ωB97M-V//ωB97X-D3(BJ) gives the gas-phase dissociative ionization e⁻ + SeMe(NiPr2) → Se(NiPr2) + CH3⁺ + 2 e⁻ (remark: not checked against measurements) a thermochemical threshold at 0 K of 11.87 eV.
r²SCAN on HSE06 geometries predicts that Pt on Sn's site in rutile SnO2 [P42/mnm] (charge +1, spin 1/2, about D2h symmetry, nucleus: O with 1 Pt at 2.00 Å and 2 Sn at 2.08 to 2.11 Å, 2.0 Å from the atom with the most spin, mean of 4 alike) has a ¹⁷O quadrupole coupling constant of 7.89 MHz and a Voronoi atomic spin population ρ of 0.041 electrons.
binary-encounter-Bethe (BEB) theory on G0W0 levels//ωB97X-D3(BJ) predicts that gaseous InEt2 (name: diethylindium) (remark: not checked against measurements) has an electron-impact total ionization cross section (TICS) at 8 eV of 0.251 Å², an electron-impact total ionization cross section (TICS) at 10 eV of 0.918 Å², an electron-impact total ionization cross section (TICS) at 12 eV of 1.65 Å², an electron-impact total ionization cross section (TICS) at 15 eV of 3.65 Å², an electron-impact total ionization cross section (TICS) at 20 eV of 7.55 Å² and an electron-impact total ionization cross section (TICS) at 30 eV of 12.9 Å².
LAK on r²SCAN geometries gives an O atom (bonded to 3 In and 1 Zn; 3.77 Å from the defect) at interstitial H (charge +1; as a hydroxyl; nearest metals Ga at 2.5 Å, Zn at 2.6 Å, Ga at 2.7 Å, In at 2.7 Å and In at 2.8 Å) in amorphous In-Ga-Zn-O (In:Ga:Zn = 1:1:2) (remark: such values missed their lab check; a learned potential made the glass; includes a lasting rearrangement of the glass) a ¹⁷O quadrupolar coupling constant C_Q of -2.06 MHz.